RaSnO3 (Pm-3m) was studied in LDA (remark: doubtful), where its harmonic mean of the directional hole effective masses equals 1.018 m_e.

CsRbS2 (Imm2) was studied in r²SCAN+D3(BJ), where its harmonic mean of the directional hole effective masses equals 2.337 m_e.

Pb$_4$CdS$_3$Se$_2$ (I4mm) was studied in r2SCAN, where its harmonic mean of the directional hole effective masses equals 0.247 m_e.

Within PBEsol, Al$_3$BP$_3$As (Pmm2) (remark: doubtful) is found to have a harmonic mean of the directional hole effective masses of 0.458 m_e.

Hf$_3$TeSe$_2$H$_3$I$_3$ (Cm) was studied in r2SCAN, where its harmonic mean of the directional hole effective masses equals 0.696 m_e.

ZrGe2O6 (P-31m) was studied in mTASK, where its harmonic mean of the directional hole effective masses equals 1.890 m_e.

Within PBEsol, Ag2ZnSiS4 (Pmn21) is found to have a harmonic mean of the directional hole effective masses of 1.087 m_e, a G$_{VRH}$ of 22.32 GPa, a VRH Young's modulus of 60.62 GPa, a Voigt-Reuss-Hill Poisson ratio ν$_{VRH}$ of 0.358 and a polycrystalline longitudinal sound velocity of 4.732 km/s.

Within r2SCAN, Li6AsBi (P-6m2) is found to have a harmonic mean of the directional hole effective masses of 0.335 m_e.

Within r2SCAN, KSrHgAs (F$\bar{4}$3m) is found to have a harmonic mean of the directional hole effective masses of 0.260 m_e.

Ag2In2SeSTe2 (C2) was studied in r2SCAN, where its harmonic mean of the directional hole effective masses equals 0.224 m_e, its largest normal-mode wavenumber at the simulation cell's Brillouin-zone center equals 286.2 1/cm and its ΔH$_{mix}$ relative to AgInSeTe (I212121) and AgInSTe (I212121) equals -0.616 meV/atom.

SrCaNI (R-3m) was studied in AM05 (remark: doubtful), where its harmonic mean of the directional hole effective masses equals 3.300 m_e.

Within PBEsol, Ba$_2$Lu$_2$O$_5$ (P4/mmm) is found to have a harmonic mean of the directional hole effective masses of 1.532 m_e, a G$_{VRH}$ of 25.75 GPa, a VRH Young's modulus of 71.42 GPa, a single-crystal elastic constant C11 of 151.2 GPa and a single-crystal elastic constant C12 of 146.9 GPa.

CaNa2SiSTe3 (Cm) was studied in PBEsol, where its harmonic mean of the directional hole effective masses equals 0.505 m_e, its G$_{VRH}$ equals 7.68 GPa, its VRH Young's modulus equals 20.89 GPa, its Voigt-Reuss-Hill Poisson ratio ν$_{VRH}$ equals 0.359 and its polycrystalline longitudinal sound velocity equals 2.957 km/s.

SrIn$_2$SnO$_6$ (R3) was studied in PBEsol (remark: doubtful), where its harmonic mean of the directional hole effective masses equals 3.601 m_e.

Within GFN1-xTB (tight binding), Mo$_3$S$_5$Te (Cm) (remark: doubtful: it relaxed to a cell whose proportions differ from the given one's by over 8%) is found to have a harmonic mean of the directional hole effective masses of 0.832 m_e, a G$_{VRH}$ of 42.32 GPa, a VRH Young's modulus of 104.4 GPa and a Voigt-Reuss-Hill Poisson ratio ν$_{VRH}$ of 0.234.

Within PBEsol, NaAg4Cl5 (I4/mmm) is found to have a harmonic mean of the directional hole effective masses of 0.738 m_e, a G$_{VRH}$ of 9.52 GPa, a VRH Young's modulus of 26.81 GPa, a single-crystal elastic constant C11 of 59.81 GPa and a single-crystal elastic constant C12 of 46.77 GPa.

NaCaLaCl$_6$ (P3) was studied in TASK (remark: doubtful), where its harmonic mean of the directional hole effective masses equals 2.634 m_e.

SnGe$_2$O$_6$ (P$\bar{3}$1m) was studied in WC (remark: doubtful), where its harmonic mean of the directional hole effective masses equals 2.225 m_e.

SrNiSO$_6$ (P312) was studied in HLE16, where its harmonic mean of the directional hole effective masses equals 3.624 m_e.

Ba$_2$AlTaO$_6$ (P4/mmm) was studied in TASK (remark: doubtful), where its harmonic mean of the directional hole effective masses equals 1.477 m_e.

Within r2SCAN, In$_5$AlSb$_6$ (Pmm2) is found to have a harmonic mean of the directional hole effective masses of 0.059 m_e.

Within mBEEF, Sr$_3$Ca$_2$Bi$_2$O$_2$ (P$\bar{4}$m2) is found to have a harmonic mean of the directional hole effective masses of 0.222 m_e.

Within HISS, Cd$_2$Sn$_2$PSb$_3$ (C2) is found to have a harmonic mean of the directional hole effective masses of 0.101 m_e.

Within PBEsol, Hf$_2$TaIrO$_8$ (Cmm2) is found to have a harmonic mean of the directional hole effective masses of 1.596 m_e, a G$_{VRH}$ of 81.00 GPa, a VRH Young's modulus of 218.6 GPa, a Voigt-Reuss-Hill Poisson ratio ν$_{VRH}$ of 0.349 and a polycrystalline longitudinal sound velocity of 5.915 km/s.

Within MS0, Sr$_3$La$_3$P$_3$TeSe$_2$ (Cm) is found to have a harmonic mean of the directional hole effective masses of 0.741 m_e.

LiAlC$_2$O$_6$ (R$\bar{3}$) was studied in mBJ (remark: doubtful), where its harmonic mean of the directional hole effective masses equals 4.096 m_e.

Within r2SCAN, Mg$_2$CdZn$_2$Se$_5$ (R3m) is found to have a harmonic mean of the directional hole effective masses of 0.463 m_e.

Within PBEsol, LiK2BiI6 (R3) (remark: doubtful) is found to have a harmonic mean of the directional hole effective masses of 1.137 m_e.

Within r2SCAN, InAl$_4$AsSb$_4$ (R3m) is found to have a harmonic mean of the directional hole effective masses of 0.185 m_e.

PbMg$_4$Se$_5$ (Imm2) was studied in LDA (remark: doubtful), where its harmonic mean of the directional hole effective masses equals 2.182 m_e.

Within TASK, Ga$_2$Hf$_2$O$_7$ (C2/m) is found to have a harmonic mean of the directional hole effective masses of 1.718 m_e.

Within r2SCAN, Cd$_2$YBiO$_6$ (R3) is found to have a harmonic mean of the directional hole effective masses of 3.446 m_e.